First-principles data

Q: What does LDA+U give for CeHI2 [R3m]?
A: The net magnetic moment μ is 0.25 μB per atom.

Q: What does DFT (LDA) give for Ba5AgZn4 [P4/mmm]?
A: The mean atomic volume is 30.5 Å³ per atom.

Q: What does HSE06+D3 give for Ti3PtS8 [P-3m1] (at the lattice parameters of Hf3PtS8)?
A: The ⟨d_NN⟩ is 2.440 Å and the mean bond length between the Ti site and its 6 nearest neighbours is 2.458 Å.

Task: estimate the PET-OMat-S (machine-learned potential) result for Hf5Si2N3 [R-3m].
Answer: heat of formation -1.27 eV atom⁻¹